Task: estimate the r2SCAN result for a complex of S replacing O and a Si vacancy (S_O–V_Si) in low quartz (SiO2) (defect charge of -2).
Answer: Bader effective charge of an individual O atom at a distance of 3.0 Å from the defect center -1.61 e, Bader effective charge of an individual O atom at a distance of 3.2 Å from the defect center -1.62 e, Bader effective charge of an individual O atom at a distance of 3.3 Å from the defect center -1.61 e, Bader effective charge of an individual Si atom at a distance of 3.4 Å from the defect center 3.22 e, Bader effective charge of an individual O atom at a distance of 3.5 Å from the defect center -1.58 e and Bader effective charge of an individual Si atom at a distance of 3.6 Å from the defect center 3.17 e